Simulation summary

Formula	Case	Method	Remark	Result
amorphous Al2O3 with 7.2 OH per nm²	full inhibitor layer of (diethylamino)trimethylsilane (bound by SiMe3(NEt2) + H* → SiC3H9* + C4H11N), 1.11 nm² cell, 2.7 molecules per nm²	r2SCAN+rVV10	one patch of a glass that a learned potential made; the slab has a lower form; this layer may not form	average Si-O distance in the surface bonds 1.64 Å; mean Bader charge of the largest adsorbed fragment of a molecule 0.84 e; dipole moment change per cell with respect to the uninhibited surface (positive end outward = positive) -0.02 e Å
m-ZrO2(-111) hydroxylated with 4.5 bridging OH nm⁻²	full inhibitor layer of (dimethylamino)trimethylsilane (bound by SiMe3(NMe2) + H* → SiC3H9* + C2H7N), lateral cell area 1.33 nm², 3.0 molecules per square nanometre	r2SCAN+rVV10	-	average Si-O distance in the surface bonds 1.64 Å; mean Bader charge of the largest adsorbed fragment of a molecule 0.83 e; dipole moment change per cell with respect to the uninhibited surface (positive end outward = positive) 0.15 e Å
amorphous SiO2 with 4.1 OH per nm²	full inhibitor layer of (tert-butyl)(dimethylamino)dimethylsilane (bound by SiMe2(tBu)(NMe2) + H* → SiC6H15* + C2H7N), 1.45 nm² cell, 2.1 molecules per nm²	r2SCAN+rVV10	one patch of a glass that a learned potential made; the slab has a lower form	average Si-O distance in the surface bonds 1.68 Å; mean Bader charge of the largest adsorbed fragment of a molecule 0.87 e; dipole moment change per cell with respect to the uninhibited surface (positive end outward = positive) 0.33 e Å
amorphous TiO2 with 4.1 OH per 100 Å² of surface	full inhibitor layer of bis(dimethylamino)dimethylsilane (bound by SiMe2(NMe2)2 + H* → SiC4H12N* + C2H7N), lateral cell area 1.46 nm², 2.0 molecules per square nanometre	r2SCAN+rVV10	one patch of a glass that a learned potential made	average Si-O distance in the surface bonds 1.66 Å; average N-Ti distance in the surface bonds 2.46 Å; mean Bader charge of the largest adsorbed fragment of a molecule 0.90 e; dipole moment change per cell with respect to the uninhibited surface (positive end outward = positive) 0.75 e Å
amorphous WO3 with 4.1 OH/nm² (model of the native oxide on W)	inhibitor layer of trimethoxy(propyl)silane (bound by Si(nPr)(OMe)3 + H* → SiC5H13O2* + CH4O), lateral cell area 1.46 nm², 0.7 molecules per square nanometre	r2SCAN+rVV10	one patch of a glass that a learned potential made	average Si-O distance in the surface bonds 1.65 Å; mean Bader charge of the largest adsorbed fragment of a molecule 0.92 e; dipole moment change per cell with respect to the uninhibited surface (positive end outward = positive) 0.39 e Å